Computed values

Formula	Symmetry	Method	Result
TlKBr₂	P4/mmm	r2SCAN+rVV10	hole mass (in the ab plane) 0.41 m_e; hole mass (along c) 0.40 m_e
Sc2NiGe2	P4/mbm	r²SCAN	plasma frequency 2.24 eV; rms Fermi velocity 2.62 ×10⁵ m/s; resistivity times mean free path 27.5 ×10⁻¹⁶ Ω m²; lowest plasma frequency 2.09 eV; highest plasma frequency 2.50 eV; resistivity times mean free path along best axis 22.1 ×10⁻¹⁶ Ω m²